LaVO4 (P21/c) by DFT-r2SCAN => weighted surface energy of the Wulff shape 0.63 J m⁻², fraction of the Wulff shape covered by the predominant {hkl} family 46 %, ECS flatness 1.1, Wulff shape elongation 1.49, Wulff crystal sphericity 0.88, formation energy ΔE_f for a 5 nm crystallite -3.202 eV per atom
MgTe (P63/mmc), face: (1 0 4) by r2SCAN+rVV10 => weighted surface energy of the Wulff shape 0.56 J m⁻², fraction of the Wulff shape covered by the predominant {hkl} family 39 %, ECS flatness 1, Wulff shape elongation 1.11, Wulff crystal sphericity 0.96, formation energy ΔE_f for a 5 nm crystallite -0.888 eV per atom
Cs₆K₆Ge₈Ta₆Si₄O₄₅ (C2) by DFT-r2SCAN => weighted surface energy of the Wulff shape 0.35 J m⁻², fraction of the Wulff shape covered by the predominant {hkl} family 74 %
NaZn₃GaSe₅ (P2₁3) by r2SCAN+rVV10 => weighted surface energy of the Wulff shape 0.42 J m⁻², fraction of the Wulff shape covered by the predominant {hkl} family 100 %, ECS flatness 1, Wulff shape elongation 1, Wulff crystal sphericity 0.90, formation energy ΔE_f for a 5 nm crystallite -0.780 eV per atom
KTi3N4 (R-3m) by DFT-PBEsol => weighted surface energy of the Wulff shape 0.79 J m⁻², fraction of the Wulff shape covered by the predominant {hkl} family 64 %, ECS flatness 1.8, Wulff shape elongation 1, Wulff crystal sphericity 0.80, formation energy ΔE_f for a 5 nm crystallite -1.371 eV per atom
Cs₂TlInF₆ (Fm3̄m) by DFT-r2SCAN => weighted surface energy of the Wulff shape 0.21 J m⁻², fraction of the Wulff shape covered by the predominant {hkl} family 89 %, ECS flatness 1, Wulff shape elongation 1, Wulff crystal sphericity 0.88, formation energy ΔE_f for a 5 nm crystallite -2.735 eV per atom
In₃AsTe₃ (I4̄3m) by r2SCAN+rVV10 => weighted surface energy of the Wulff shape 0.49 J m⁻², ECS flatness 1, Wulff shape elongation 1, Wulff crystal sphericity 0.95, formation energy ΔE_f for a 5 nm crystallite -0.249 eV per atom
SrNi₄O₈ (R3̄m) by r2SCAN+U => weighted surface energy of the Wulff shape 0.94 J m⁻², ECS flatness 1.29, Wulff shape elongation 1, formation energy ΔE_f for a 5 nm crystallite -1.157 eV per atom
Bi12SiO20 (I23) by DFT-r2SCAN => weighted surface energy of the Wulff shape 0.57 J m⁻², fraction of the Wulff shape covered by the predominant {hkl} family 35 %, ECS flatness 1, Wulff shape elongation 1, Wulff crystal sphericity 0.98, formation energy ΔE_f for a 5 nm crystallite -1.399 eV per atom
BaHfP₂ (R3̄m) by DFT-r2SCAN => weighted surface energy of the Wulff shape 0.52 J m⁻², fraction of the Wulff shape covered by the predominant {hkl} family 99 %, ECS flatness 1, Wulff shape elongation 1.12, Wulff crystal sphericity 0.81, formation energy ΔE_f for a 5 nm crystallite -1.204 eV per atom
Au (gold) (P6₃/mmc) by r2SCAN+rVV10 => weighted surface energy of the Wulff shape 0.97 J m⁻², ECS flatness 1.12, Wulff shape elongation 1, Wulff crystal sphericity 0.89, formation energy ΔE_f for a 5 nm crystallite 0.260 eV per atom; vs measured: Au (fcc, Fm-3m): mean surface energy = 1.4 J/m²
TlCrTeO6 (P-31c) by DFT-r2SCAN (remark: with most of the surface rearranged) => weighted surface energy of the Wulff shape 0.73 J m⁻², ECS flatness 1.94, Wulff shape elongation 1, Wulff crystal sphericity 0.89, formation energy ΔE_f for a 5 nm crystallite -1.345 eV per atom
Ti₄Si₆SeS (Amm2) by DFT-r2SCAN => weighted surface energy of the Wulff shape 0.67 J m⁻², fraction of the Wulff shape covered by the predominant {hkl} family 69 %, ECS flatness 4.4, Wulff shape elongation 1.09, Wulff crystal sphericity 0.64, formation energy ΔE_f for a 5 nm crystallite -0.647 eV per atom
La₂Ta₂O₇Cl₂ (C2/m) by DFT-r2SCAN => weighted surface energy of the Wulff shape 0.36 J m⁻², fraction of the Wulff shape covered by the predominant {hkl} family 49 %, ECS flatness 1.44, Wulff shape elongation 2.17, Wulff crystal sphericity 0.74, formation energy ΔE_f for a 5 nm crystallite -3.203 eV per atom
kesterite Ag₂ZnSiSe₄, face: (0 0 1) by r2SCAN+rVV10 => weighted surface energy of the Wulff shape 0.49 J m⁻², fraction of the Wulff shape covered by the predominant {hkl} family 67 %, ECS flatness 1, Wulff shape elongation 1.14, Wulff crystal sphericity 0.92, formation energy ΔE_f for a 5 nm crystallite -0.351 eV per atom
LiTi₆Nb₁₂C₁₅S₆ (P3̄1m) by DFT-r2SCAN => weighted surface energy of the Wulff shape 0.60 J m⁻², fraction of the Wulff shape covered by the predominant {hkl} family 75 %, ECS flatness 5.98, Wulff shape elongation 1, Wulff crystal sphericity 0.55, formation energy ΔE_f for a 5 nm crystallite -0.820 eV per atom